Calculated properties

At the MACE-MPA-0 (machine-learned potential) level, PbSe2 (space group I4/mcm) (at 1.5 GPa) shows a frequency of the lowest Γ-point optical mode (negative values denote imaginary frequencies) of -32.41 cm^-1.